Computed values

| Crystal | Case | Theory | Remark | Result |
|---|---|---|---|---|
| the aqueous equilibrium [Zn(H2O)6]²⁺ + H2PO2⁻ ⇌ [Zn(H2PO2)(H2O)5]⁺ + H2O | ligand, in any protonation state: hypophosphite | LC-ωPBE-D3(BJ)/SMD//B3LYP-D4 with no outer waters | the same calculation in ωB97M-V/SMD missed its lab check; the method's mean absolute error on like measurements is 8.8 log units | log10 K<sub>assoc</sub> at T = 25 °C 6.4 |
| aqueous-phase ligand substitution [Cd(H<sub>2</sub>O)<sub>7</sub>]²⁺ + F⁻ → [CdF(H<sub>2</sub>O)<sub>5</sub>]⁺ + 2 H<sub>2</sub>O | - | r²SCAN-D4/SMD//B3LYP-D4 with no outer waters | the same calculation in ωB97M-V/SMD missed its lab check; the method's mean absolute error on like measurements is 8.8 log units | log10 K<sub>assoc</sub> at T = 25 °C 13.5 |
| complex formation equilibrium C<sub>3</sub>H<sub>4</sub>N<sub>2</sub> + [Pd(H<sub>2</sub>O)<sub>4</sub>]²⁺ ⇌ [Pd(C<sub>3</sub>H<sub>4</sub>N<sub>2</sub>)(H<sub>2</sub>O)<sub>3</sub>]²⁺ + H<sub>2</sub>O in aqueous medium | ligand, in any protonation state: imidazole | PBE0-D3(BJ)/SMD//B3LYP-D4 with no outer waters | the same calculation in ωB97M-V/SMD missed its lab check; the method's mean absolute error on like measurements is 8.8 log units | log10 K<sub>assoc</sub> at T = 25 °C 14.2 |
| conversion of [Pb(H<sub>2</sub>O)<sub>6</sub>]²⁺ to dissolved [Pb(C<sub>3</sub>H<sub>2</sub>O<sub>4</sub>)(H<sub>2</sub>O)<sub>3</sub>] in water with uptake of one C<sub>3</sub>H<sub>2</sub>O<sub>4</sub>²⁻ and loss of 3 H<sub>2</sub>O | ligand, in any protonation state: malonate | r²SCAN-D4/SMD//B3LYP-D4 with no outer waters | the same calculation in ωB97M-V/SMD missed its lab check; the method's mean absolute error on like measurements is 8.8 log units | log10 K<sub>assoc</sub> at T = 25 °C 13.1 |
| anation of [Cu(H<sub>2</sub>O)<sub>4</sub>]⁺ by Br⁻ to yield [CuBr(H<sub>2</sub>O)<sub>3</sub>] and H<sub>2</sub>O in aqueous medium | - | PBE0-D3(BJ)/SMD//B3LYP-D4 with 12 explicit outer waters | the same calculation in ωB97M-V/SMD missed its lab check; the method's mean absolute error on like measurements is 2.2 log units | log10 K<sub>assoc</sub> at T = 25 °C 5.0 |
| Co(H<sub>3</sub>SiO<sub>4</sub>)(H<sub>2</sub>O)<sub>5</sub>+ + H<sub>3</sub>SiO<sub>4</sub>- = Co(H<sub>3</sub>SiO<sub>4</sub>)<sub>2</sub>(H<sub>2</sub>O)<sub>4</sub> + H<sub>2</sub>O (aqueous) | ligand, in any protonation state: silicate | ωB97M-V/C-PCM//B3LYP-D4 with no outer waters | the same calculation in ωB97M-V/SMD missed its lab check | log10 K<sub>assoc</sub> at T = 25 °C 12.1 |
| the aqueous equilibrium [Ga(H2O)6]³⁺ + HPO4²⁻ ⇌ [Ga(H2PO4)(OH)(H2O)4]⁺ + H2O | ligand, in any protonation state: phosphate | ωB97M-V/SMD//B3LYP-D4 with 12 explicit outer waters plus a DLPNO-CCSD(T) correction found without them | the same calculation in ωB97M-V/SMD missed its lab check; the method's mean absolute error on like measurements is 2.3 log units | log10 K<sub>assoc</sub> at T = 25 °C 5.1 |
| aqueous complexation reaction [In(NH<sub>3</sub>)<sub>3</sub>(H<sub>2</sub>O)<sub>3</sub>]3+ + NH<sub>3</sub> = [In(NH<sub>3</sub>)<sub>4</sub>(H<sub>2</sub>O)<sub>2</sub>]3+ + H<sub>2</sub>O | - | ωB97M-V/C-PCM//B3LYP-D4 with no outer waters | the same calculation in ωB97M-V/SMD missed its lab check | log10 K<sub>assoc</sub> at T = 25 °C 7.5 |
| aqueous complex formation ([Ni(H<sub>2</sub>O)<sub>6</sub>]^2+ + C<sub>2</sub>H<sub>3</sub>O<sub>3</sub>^- = [Ni(C<sub>2</sub>H<sub>3</sub>O<sub>3</sub>)(H<sub>2</sub>O)<sub>4</sub>]^+ + 2 H<sub>2</sub>O) | ligand, in any protonation state: glycolate | ωB97M-V/C-PCM//B3LYP-D4 with no outer waters | the same calculation in ωB97M-V/SMD missed its lab check | log10 K<sub>assoc</sub> at T = 25 °C 9.8 |
| the aqueous equilibrium [Hg(H2O)6]²⁺ + C2H3N3 ⇌ [Hg(C2H3N3)(H2O)5]²⁺ + H2O | ligand, in any protonation state: 1,2,4-triazole | PBE0-D3(BJ)/SMD//B3LYP-D4 with 12 explicit outer waters | the same calculation in ωB97M-V/SMD missed its lab check; the method's mean absolute error on like measurements is 2.2 log units | log10 K<sub>assoc</sub> at T = 25 °C 5.4 |
| aqueous complexation reaction [Cr(NH<sub>3</sub>)<sub>4</sub>(H<sub>2</sub>O)<sub>2</sub>]3+ + NH<sub>3</sub> = [Cr(NH<sub>3</sub>)<sub>5</sub>(H<sub>2</sub>O)]3+ + H<sub>2</sub>O | - | PBE0-D3(BJ)/SMD//B3LYP-D4 with 12 explicit outer waters | the same calculation in ωB97M-V/SMD missed its lab check; the method's mean absolute error on like measurements is 2.2 log units | log10 K<sub>assoc</sub> at T = 25 °C 3.7 |
| reaction of [Ni(H<sub>2</sub>O)<sub>6</sub>]²⁺ with C<sub>4</sub>H<sub>13</sub>N<sub>3</sub> in water to give [Ni(C<sub>4</sub>H<sub>13</sub>N<sub>3</sub>)(H<sub>2</sub>O)<sub>3</sub>]²⁺ and 3 H<sub>2</sub>O | ligand, in any protonation state: diethylenetriamine | ωB97M-V/SMD//B3LYP-D4 with no outer waters | this method missed its lab check; the method's mean absolute error on like measurements is 8.1 log units | log10 K<sub>assoc</sub> at T = 25 °C 21.0; standard-state reaction Gibbs free energy (25 °C) -119.9 kJ/mol |
| the aqueous equilibrium [Fe(H2O)6]³⁺ + C7H5N2⁻ ⇌ [Fe(C7H6N2)(OH)(H2O)4]²⁺ + H2O | ligand, in any protonation state: benzimidazole | r²SCAN-D4/SMD//B3LYP-D4 with no outer waters | the same calculation in ωB97M-V/SMD missed its lab check; the method's mean absolute error on like measurements is 8.8 log units | log10 K<sub>assoc</sub> at T = 25 °C 28.0 |
| conversion of [Mg(H<sub>2</sub>O)<sub>6</sub>]²⁺ to the neutral complex [Mg(SO<sub>4</sub>)(H<sub>2</sub>O)<sub>5</sub>] in aqueous solution by uptake of SO<sub>4</sub>²⁻ and loss of H<sub>2</sub>O | ligand, in any protonation state: sulfate | LC-ωPBE-D3(BJ)/SMD//B3LYP-D4 with no outer waters | the same calculation in ωB97M-V/SMD missed its lab check; the method's mean absolute error on like measurements is 8.8 log units | log10 K<sub>assoc</sub> at T = 25 °C 8.6 |
| anation of [InCl<sub>2</sub>(H<sub>2</sub>O)<sub>4</sub>]⁺ by Cl⁻ to yield [InCl<sub>3</sub>(H<sub>2</sub>O)<sub>3</sub>] and H<sub>2</sub>O in aqueous medium | - | PBE0-D3(BJ)/SMD//B3LYP-D4 with 12 explicit outer waters | the same calculation in ωB97M-V/SMD missed its lab check; the method's mean absolute error on like measurements is 2.2 log units | log10 K<sub>assoc</sub> at T = 25 °C -3.5 |
| aqueous complexation reaction [In(H<sub>2</sub>O)<sub>6</sub>]3+ + C<sub>5</sub>H<sub>5</sub>N = [In(C<sub>5</sub>H<sub>5</sub>N)(H<sub>2</sub>O)<sub>5</sub>]3+ + H<sub>2</sub>O | ligand, in any protonation state: pyridine | ωB97M-V/C-PCM//B3LYP-D4 with no outer waters | the same calculation in ωB97M-V/SMD missed its lab check | log10 K<sub>assoc</sub> at T = 25 °C 5.9 |
| aqueous complexation reaction [In(H<sub>2</sub>O)<sub>6</sub>]3+ + C<sub>3</sub>H<sub>4</sub>N<sub>2</sub> = [In(C<sub>3</sub>H<sub>4</sub>N<sub>2</sub>)(H<sub>2</sub>O)<sub>5</sub>]3+ + H<sub>2</sub>O | ligand, in any protonation state: imidazole | ωB97M-V/C-PCM//B3LYP-D4 with no outer waters | the same calculation in ωB97M-V/SMD missed its lab check | log10 K<sub>assoc</sub> at T = 25 °C 10.8 |
| [Cu(H<sub>2</sub>O)<sub>4</sub>]⁺(aq) + C<sub>3</sub>H<sub>3</sub>N<sub>2</sub>⁻(aq) ⇌ [Cu(C<sub>3</sub>H<sub>4</sub>N<sub>2</sub>)(OH)](aq) + 3 H<sub>2</sub>O | ligand, in any protonation state: imidazole | ωB97M-V/SMD//B3LYP-D4 with 12 explicit outer waters plus a DLPNO-CCSD(T) correction found without them | the same calculation in ωB97M-V/SMD missed its lab check; the method's mean absolute error on like measurements is 2.3 log units | log10 K<sub>assoc</sub> at T = 25 °C 16.6 |
| anation of [GaF<sub>2</sub>(H<sub>2</sub>O)<sub>4</sub>]⁺ by F⁻ to yield [GaF<sub>3</sub>(H<sub>2</sub>O)<sub>3</sub>] and H<sub>2</sub>O in aqueous medium | - | PBE0-D3(BJ)/SMD//B3LYP-D4 with 12 explicit outer waters | the same calculation in ωB97M-V/SMD missed its lab check; the method's mean absolute error on like measurements is 2.2 log units | log10 K<sub>assoc</sub> at T = 25 °C 2.5 |
| aqueous ligand substitution [La(H<sub>2</sub>O)<sub>9</sub>]³⁺ + NH<sub>3</sub> → [La(NH<sub>3</sub>)(H<sub>2</sub>O)<sub>7</sub>]³⁺ + 2 H<sub>2</sub>O | - | LC-ωPBE-D3(BJ)/SMD//B3LYP-D4 with no outer waters | the same calculation in ωB97M-V/SMD missed its lab check; the method's mean absolute error on like measurements is 8.8 log units | log10 K<sub>assoc</sub> at T = 25 °C 1.2 |
| reaction of [Cu(H<sub>2</sub>O)<sub>6</sub>]²⁺ with C<sub>3</sub>H<sub>10</sub>N<sub>2</sub> in water to give [Cu(C<sub>3</sub>H<sub>10</sub>N<sub>2</sub>)(H<sub>2</sub>O)<sub>3</sub>]²⁺ and 3 H<sub>2</sub>O | ligand, in any protonation state: 1,3-diaminopropane | r²SCAN-D4/SMD//B3LYP-D4 with 12 explicit outer waters | the same calculation in ωB97M-V/SMD missed its lab check; the method's mean absolute error on like measurements is 1.9 log units | log10 K<sub>assoc</sub> at T = 25 °C 15.6 |
| the aqueous equilibrium [Al(H2O)6]³⁺ + NO2⁻ ⇌ [Al(NO2)(H2O)5]²⁺ + H2O | ligand, in any protonation state: nitrite | r²SCAN-D4/SMD//B3LYP-D4 with no outer waters | the same calculation in ωB97M-V/SMD missed its lab check; the method's mean absolute error on like measurements is 8.8 log units | log10 K<sub>assoc</sub> at T = 25 °C 7.3 |
| complex formation equilibrium NH<sub>3</sub> + [Ni(NH<sub>3</sub>)<sub>2</sub>(H<sub>2</sub>O)<sub>4</sub>]²⁺ ⇌ [Ni(NH<sub>3</sub>)<sub>3</sub>(H<sub>2</sub>O)<sub>3</sub>]²⁺ + H<sub>2</sub>O in aqueous medium | - | r²SCAN-D4/SMD//B3LYP-D4 with no outer waters | the same calculation in ωB97M-V/SMD missed its lab check; the method's mean absolute error on like measurements is 8.8 log units | log10 K<sub>assoc</sub> at T = 25 °C 4.3 |
| the aqueous equilibrium [Cr(H2O)6]³⁺ + CH2N5⁻ ⇌ [Cr(CH3N5)(OH)(H2O)4]²⁺ + H2O | ligand, in any protonation state: 5-aminotetrazolate | LC-ωPBE-D3(BJ)/SMD//B3LYP-D4 with no outer waters | the same calculation in ωB97M-V/SMD missed its lab check; the method's mean absolute error on like measurements is 8.8 log units | log10 K<sub>assoc</sub> at T = 25 °C 18.2 |